Simulation summary

crystal & symmetry & case & functional & remark & specific surface energy [J/m2] \\
\hline
Ta-Ru-Al compound Ta2RuAl3 & No. 194 & (10-10) facet, 8.8 Å film & r2SCAN+SOC & doubtful: it includes the strain energy of another functional's geometry & 1.97 \\
platinum palladium germanide (Pt2PdGe4) & No. 166 & (11-20) facet, 6.0 Å film & HSE & doubtful: it includes the strain energy of another functional's geometry & 0.94 \\
SrGa5 & P6/mmm & (11-20) surface, 11.4 Å film & optB88-vdW & doubtful: it includes the strain energy of another functional's geometry & 0.74 \\
Ir-Co-Al compound IrCo4Al5 & No. 65 & (010) facet, 10.1 Å film & PET-OMat-S (machine-learned potential) & - & 2.11 \\
strontium silver copper antimonide (SrAgCu2Sb2) & No. 164 & (10-10) facet, 11.4 Å film & GGA-PBEsol & - & 0.86 \\
Fe-Pt-Pd-Ni compound Fe4PtPd2Ni3 & No. 99 & (110) facet, 7.4 Å film & r²SCAN & - & 2.05 \\
IrN2 & P21/c & (010) surface, 9.8 Å film & GGA-PBEsol & - & 2.61 \\
LaSeO3F & No. 11 & (010) facet, 7.4 Å film & SevenNet-0 (machine-learned potential) & doubtful: the cells may differ in a second way, such as a distortion that only some of them made, so their differences needn't come from the stated change & 0.31 \\
Mg4LaIr2 & P42/mnm & (100) surface, 8.4 Å film & BEEF-vdW & doubtful: it includes the strain energy of another functional's geometry & 1.26 \\
uranium dibismuthide (UBi2) & No. 129 & (100) facet, 11.0 Å film & LDA & not the ground state; doubtful: it includes the strain energy of another functional's geometry & 1.06 \\
SrAu2SiSe4 & No. 23 & (100) facet, 13.1 Å film & HISS & doubtful: it includes the strain energy of another functional's geometry & 0.40 \\
barium strontium platinum germanide (BaSrPtGe) & No. 160 & (11-20) facet, 4.4 Å film & r²SCAN & - & 0.59 \\
SrCu2AsSb & P4/nmm & (100) surface, 4.4 Å film & r2SCAN+SOC & doubtful: it includes the strain energy of another functional's geometry & 0.65 \\
YTaN2O & No. 26 & (010) facet, 12.2 Å film & r2SCAN+D3(BJ) & doubtful: it includes the strain energy of another functional's geometry & 1.19 \\
TiNb3C2P2 & No. 156 & (11-20) facet, 8.1 Å film & HSE & doubtful: it includes the strain energy of another functional's geometry & 2.74 \\
Sr-Ag compound Sr2Ag & No. 140 & (101) facet, 15.8 Å film & HSE & doubtful: it includes the strain energy of another functional's geometry & 0.40 \\
Pb2OF2 & No. 137 & (100) facet, 12.3 Å film & r²SCAN & - & 0.35 \\
rubidium nickel antimonide (Rb2NiSb2) & No. 63 & (100) facet, 14.7 Å film & r2SCAN+rVV10 & - & 0.33 \\
Ta2MoGe2Si4 & No. 5 & (001) facet, 19.8 Å film & vdW-DF-cx & doubtful: it includes the strain energy of another functional's geometry & 2.23 \\
barium copper tin antimonide (BaCuSnSb) & No. 63 & (100) facet, 11.8 Å film & HSE & doubtful: it includes the strain energy of another functional's geometry & 0.70 \\
Co-Pt-Ni-Al compound Co2PtNi3Al6 & No. 10 & (100) facet, 6.1 Å film & GGA-PBEsol & - & 1.95 \\
Rh-Pt compound Rh5Pt3 & No. 123 & (110) facet, 7.7 Å film & PET-OMAD-S (machine-learned potential) & - & 2.45 \\
V-Co-Ga compound VCo4Ga3 & No. 139 & (100) facet, 10.0 Å film & r²SCAN & doubtful: the cell isn't fully relaxed & 1.95 \\
LaZr2Sn & Cmcm & (001) surface, 8.8 Å film & r²SCAN & doubtful: it includes the strain energy of another functional's geometry & 1.38 \\